{"compound": "hydroxylated (-111) facet of m-HfO₂ bearing 2.3 terminal and 2.3 bridging OH groups plus 2.3 adsorbed H₂O per nm²", "system": "surface Hf atom (bonded to 6 O, and to O of the adsorbate; 2.0 Å below the adsorbate-free surface's top heavy atom) beside intact adsorbed H2O, adsorption density 0.76 nm⁻²", "method": "r²SCAN+rVV10", "shortest bond length Hf-O [Å]": 2.04, "longest bond length Hf-O [Å]": 2.23, "bond length Hf-O (to the adsorbate) [Å]": 2.28}